Simulation summary

Within r2SCAN, the Ta-Cu compound TaCu26 (Fm-3m) is found to have a shear elastic modulus of 50 GPa and a Young modulus of 137 GPa.